Computed values

DFT-HSE06 run on Pt5W (space group R32) (remark: doubtful: it includes the strain energy of another functional's geometry) finished: formation energy from the elements = -0.20 eV atom⁻¹
vdW-DF-cx run on InZr2S4 (space group P2/m), point defect V_Zr⁰ (site 1 of 2), 28 atoms per supercell finished: near-Fermi-level density of states (DOS, window half-width ≈ 0.4 eV) = 0.058 states/eV per atom
DFT-HSE06 run on Ga4In3P7 (space group R3m), point defect Al_Ga (site 4 of 4), 1-in-12 replacement finished: calculated widest DOS gap near the Fermi level EF = 1.690 eV, calculated energy gap between occupied and unoccupied states = 1.690 eV
DFT-PBEsol run on BaSnO3 (space group R-3c) finished: formation energy from the elements = -2.34 eV atom⁻¹
DFT-HSE06 run on NiYGe2(100) slab (space group Cmcm), 6.1 Å thin film finished: calculated band gap = 0.00 eV
DFT-r2SCAN run on Sn5MgTe6 (space group C2/m) finished: calculated band gap = 0.31 eV
mBEEF run on InIr2Ti2 (space group P4/mbm), point defect In_Ir⁰, 40-atom supercell, elemental reference states (remark: doubtful: it includes the strain energy of another functional's geometry) finished: defect formation enthalpy ΔHf = 1.26 eV
DFT (LDA) run on CsBr3(11-20) slab (space group R-3m), 9.6 Å thin film finished: calculated band gap = 1.59 eV
rev-vdW-DF2 run on GeP (space group P-3m1), 2D sheet, 1-layer slab finished: electron affinity (EA) = 4.70 eV
DFT-PBEsol run on MgY2Se3 (space group I4/mmm) finished: formation energy from the elements = -1.64 eV atom⁻¹
DFT-r2SCAN run on ordered Sn0.5Ge0.5Te0.125S0.125Se0.75 (space group Pm) (remark: doubtful: the gap is so narrow that the bands may be inverted) finished: average electron effective mass = 0.23 m_0
DFT-HSE06 run on Ni2Co2Fe(110) slab (space group I4mm), 3.5 Å thin film finished: near-Fermi-level density of states (DOS, window half-width ≈ 0.2 eV) = 0.188 states/eV per atom, spin polarization near EF = 13.62 %, largest atomic spin magnetic moment = 3.358 μ_B
LDA+U run on MnSeF (space group P3m1), 2D sheet, 2L finished: near-Fermi-level density of states (DOS, window half-width ≈ 0.2 eV) = 0.393 states/eV per atom, spin polarization near EF = 60.09 %, largest atomic spin magnetic moment = 4.303 μ_B
HSEsol run on Pd4Si (space group Fdd2) finished: near-Fermi-level density of states (DOS, window half-width ≈ 0.4 eV) = 0.322 states/eV per atom
DFT-PBEsol run on ScY2N3 (space group Immm) finished: cell volume per atom = 13.3 Å^3/atom
SG4 run on Zr3Se2Te4 (space group P-3m1), point defect V_Se⁰, 36 atoms per supercell finished: near-Fermi-level density of states (DOS, window half-width ≈ 0.4 eV) = 0.416 states/eV per atom